Simulation summary

- trigonal Ge₇Sn [P3m1]: DFT-PBEsol formation energy 0.04 eV/atom
- VC [P63/mmc], started as NiAs type: DFT-PBE formation energy -0.26 eV/atom; vs expt.: VC (NaCl type, Fm-3m): formation enthalpy = -101.9 kJ/mol
- B2 TiAu: SevenNet-0 (machine-learned potential) formation energy -0.39 eV/atom
- ZnSc2GeO6 [I4/m]: MACE-MPA-0 (machine-learned potential) formation energy -2.36 eV/atom
- trigonal Ta₂VC₃ [P3̄m1]: RPBE (remark: doubtful: it includes the strain energy of another functional's geometry) formation energy -0.59 eV/atom
- Ba4CdO5 [I4/mmm]: DFT-PBE formation energy -2.14 eV/atom
- monoclinic SnGeBi₄Te₈ [C2/m]: RPBE (remark: doubtful: it includes the strain energy of another functional's geometry) formation energy -0.20 eV/atom
- tetragonal Sr₂ZrTiO₆ [I4/m]: DFT-r2SCAN formation energy -3.51 eV/atom
- hexagonal Au₄InGe [P6̄m2]: PET-OMat-S (machine-learned potential) formation energy -0.01 eV/atom
- hexagonal K₅NaSe₃ [P6̄2m]: DFT-PBE formation energy -0.93 eV/atom
- monoclinic InGa₂AlO₆ [Cm]: MACE-MPA-0 (machine-learned potential) formation energy -2.20 eV/atom
- tetragonal V₂MnFe [P4/mmm]: DFT-PBEsol formation energy -0.24 eV/atom
- monoclinic InGa₇Se₄S₄ [Cm]: PBE+D3 formation energy -0.67 eV/atom
- rhombohedral MgCdWGeO₆ [R3]: DFT-r2SCAN formation energy -2.00 eV/atom
- monoclinic Sn₃Ge₂Si [Cm]: PET-OMat-S (machine-learned potential) formation energy 0.08 eV/atom
- orthorhombic MnFe₂Pt₄Ni₅ [Pmm2]: SevenNet-l3i5 (machine-learned potential) formation energy -0.18 eV/atom
- rhombohedral Mg₅Au [R32]: DFT (LDA) formation energy -0.21 eV/atom
- Hg4Te3Se [P-43m]: DFT (LDA) formation energy -0.15 eV/atom
- rhombohedral PbZrS₃ [R3m]: rev-vdW-DF2 formation energy -1.18 eV/atom
- tetragonal CoNi₂AgAl₄ [P4/mmm]: revTPSS (remark: doubtful: it includes the strain energy of another functional's geometry) formation energy -0.43 eV/atom
- hexagonal LuLaIr₆B₄ [P6/mmm]: DFT-PBE formation energy -0.65 eV/atom
- cubic hafnium silicate [F4̄3m]: r²SCAN+D3(BJ)-ATM formation energy -3.22 eV/atom; vs expt.: HfSiO4 (hafnon (zircon structure), I41/amd): formation enthalpy = -2050.6 kJ/mol (298 K, drop solution calorimetry)
- hexagonal Mg2Ni [P6222]: DFT (LDA) (remark: doubtful: it includes the strain energy of another functional's geometry) formation energy -0.15 eV/atom; vs expt.: formation enthalpy = -51.9 kJ/mol
- rocksalt cesium chloride: DFT (LDA) formation energy -2.14 eV/atom; vs expt.: CsCl (Pm-3m): formation enthalpy = -443.04 kJ/mol (298 K)